DFT results

Compound & Symmetry & Method & Result \\
\hline
GeRu₄Si & No. 123 & DFT (LDA) & D(E) averaged from about 0.2 eV below to about 0.2 eV above EF 1.244 states/eV per atom \\
BiS₂Te & No. 5 & r²SCAN+D3(BJ) & mean atomic volume 30 Å^3/atom \\